Computed values

With HSE06 hybrid DFT, we obtain for Ca2ZnIrO6 [C2/m] a calculated band gap of 1.73 eV. With HSE06 hybrid DFT, we obtain for rhombohedral SrTh(CN<sub>2</sub>)<sub>3</sub> [R3] a calculated band gap of 4.75 eV. Calculations on C20H28CuN10O8 [P-1] with HSE06 hybrid DFT yield a calculated band gap of 4.25 eV. With HSE06 hybrid DFT, we obtain for triclinic Mg<sub>2</sub>SnBi [P1] a calculated band gap of 0.00 eV.